Calculations on Mg4ZnSe5 (space group R3m) (on the lattice of Mg4ZnS5) with SevenNet-l3i5 (machine-learned potential) yield a lowest optical phonon at the zone centre (negative if imaginary) of 18.12 cm⁻¹.